DFT results

HSE gives substitutional strontium on the hafnium site next to an oxygen vacancy in o-HfO2 (Pca2_1) (charge +1, spin 1/2, on the O site with 3 Hf at a mean 2.10 Å, about C1 symmetry, nucleus: Hf with 8 O at 2.05 to 2.81 Å, 2.81 Å from the atom with the most spin) (remark: this charge is never the stable one; the electron may be partly the host's own; the isotropic part lacks core polarization) a principal ¹⁷⁷Hf hyperfine value (smallest in size) of -8.21 MHz, a principal ¹⁷⁷Hf hyperfine value (middle in size) of -8.81 MHz and a principal ¹⁷⁷Hf hyperfine value (largest in size) of -9.64 MHz.